Calculated properties

- Ce2Sc2Si2O in I4/mmm: DFT (r2SCAN) site moments (Sc) 0.11 μB